1. GaSe, 2D sheet, in-plane εxx = εyy = +1.6%: HSE06@PBE electron affinity 3.68 eV
2. wurtzite BP: DFT-PBE hole mass (harmonic mean over directions) 0.361 m_e, shear modulus (Hill average) 162.3 GPa, Young's modulus (Hill average) 365.2 GPa, elastic constant C11 401.8 GPa, elastic constant C12 57.36 GPa; vs experimental value: BP (F-43m): shear modulus 136 GPa, Young's modulus 324 GPa
3. MoS2, 2D sheet: PW91 ionization energy 6.00 eV
4. orthorhombic Bi4Ga4CdCu [C222, no. 21], pressurized to 4.5 GPa: DFT-PBEsol (remark: doubtful: the k-mesh, or the interpolation on it, may be too coarse) lattice constant a 6.427 Å, lattice constant c 6.001 Å